Calculations on Ba$_{4}$SbAs$_{3}$ (P1, triclinic) with r²SCAN yield an E$_{f}$ of -1.21 eV/atom.